First-principles data

r2SCAN predicts that the neutral point defect V_N in Sr₈Cu₃In₄N₅ (No. 71) has a change of the net moment by a vacancy of 0.00 μB.
HSE06 predicts that Ba3OTe2 (Pnma) has a calculated band gap of 2.46 eV.
G0W0 with the Wannier-Mott model (from r2SCAN) predicts that orthorhombic silicon diarsenide (No. 55) (remark: with the binding by the Wannier-Mott model) has an energy of the lowest direct exciton by G0W0 and the Bethe-Salpeter equation of 1.79 eV.
r2SCAN predicts that Hf₂CuSi₄(170) (No. 63) has a work function of 4.41 eV.
r2SCAN gives AgZn₂BO₄ (No. 121) a density of 6.25 g/cm³, an energy above competing phases of 45 meV/atom and a cohesive energy of 4.52 eV/atom.
LDA gives the (001) surface of SrIr2Ge2 (I4/mmm) a surface energy of 1.11 J/m².
PBEsol predicts that Zr₃P(211) (No. 86) has a work function of 3.85 eV.
G0W0@r2SCAN predicts that InB3O6 (C2) has a calculated excess of the least direct gap over the band gap by G0W0, before the exciton of 0.38 eV.
Experiment gives Zn2SiO4 (willemite, R-3) a density of 3.9 g/cm³. r2SCAN+rVV10 gives zinc orthosilicate phase III a density of 4.33 g/cm³, an energy above competing phases of 14 meV/atom and a cohesive energy of 5.07 eV/atom.
r2SCAN+U predicts that Na32Mn7HfO32 (P1) has a shear modulus of 28 GPa and a Young's modulus of 72 GPa.
r2SCAN+rVV10 gives Cs15RbTa8I48 (F-43m) an energy of formation of -1.13 eV per atom.
r2SCAN+rVV10 gives Cu2BeSiS4 (I-4) a net moment of 0.00 μB per atom.
Measurements on In2Se3 (hexagonal) find a formation enthalpy of -326 kJ/mol, or -0.676 eV/atom. r2SCAN+rVV10 predicts that diindium triselenide (No. 1) (ISPIN = 1) has an energy of formation of -0.67 eV per atom.
HSE06 predicts that LaAsO3 (P21/m) has a calculated band gap of 3.98 eV.
r2SCAN predicts that YRhSn (No. 189) has a volume of 20.9 Å³ per atom.
r2SCAN predicts that Tb₂Ni₂Al(010) (No. 65) (ISPIN = 1) has a surface energy of 1.41 J/m².
r2SCAN predicts that BiGaO₃(101̄1) (No. 160) (remark: may be polar) has a surface energy of 0.99 J/m².
r2SCAN predicts that MoIr2 (Pnma) has a shear modulus of 200 GPa and a Young's modulus of 503 GPa.
r2SCAN gives PbBi₄S₇ (No. 12) a net moment of 0.00 μB per atom.
HSE06 predicts that GdBiTe₃ (No. 160) has a calculated band gap of 1.39 eV.
r2SCAN+U gives Ba₃V₂O₇ (No. 139) a shear modulus of 61 GPa and a Young's modulus of 155 GPa.
r2SCAN+rVV10 predicts that Ag₂GeSeS₂ (No. 9) has a bulk modulus of 53 GPa.
r2SCAN gives Mg₃NiRh₂ (No. 65) a density of 6.45 g/cm³, an energy above competing phases of 14 meV/atom and a states at Fermi level of 0.47 per eV per atom.
r2SCAN predicts that TaNi₂Ru (No. 63) has a net moment of 0.19 μB per atom.
r2SCAN gives CaY2Te4 (P2/m) a shear modulus of 23 GPa and a Young's modulus of 57 GPa.
r2SCAN+rVV10 gives K₈SrPb₃Cl₁₆ (No. 12) a bulk modulus of 21 GPa.
r2SCAN predicts that Mg₅Ag₃(111) (No. 140) has a work function of 3.80 eV.
r2SCANh predicts that Zn8Ti7SnN16 (P1) has a calculated band gap of 3.58 eV.
HSE06 gives Li5SbO5 (C2/m) a calculated least direct gap of 5.27 eV.
r2SCAN gives a dilute Ir dopant in epsilon-Ag₃Sn a heat of solution of Ir of 0.44 eV, a heat of solution of Ir at saturation of 1.34 eV, a change of volume by one atom of Ir of -4.4 Å³ and a binding energy of Ir with a vacancy of 0.24 eV.
r2SCAN predicts that SrHf₄N₆ (No. 12) has an energy of formation of -1.79 eV per atom.
r2SCAN+rVV10 predicts that Y₆Tl₃O₂ (No. 139) has a net moment of 0.00 μB per atom.